Compound  Space group  System  Functional  Remark  Result
TiCoNi2  P4/mmm  Ir substituting for Co, 1 in 8  PBEsol  -  energy of substitution -0.51 eV
Cs2NaLiGe2F12  C2  -  rSCAN  doubtful: it includes the strain energy of another functional's geometry  excess enthalpy over a mechanical mixture of P312 CsLiGeF6 and P312 CsNaGeF6 2.648 meV per atom
Fe3NiPt2  No. 123  (110) facet, 3.7 Å film  PET-OMat-S (machine-learned potential)  -  γ_surf 2.18 J/m2
Al3Ni4Zn  No. 123  (110) facet, 8.1 Å film  PBEsol  -  WF 4.86 eV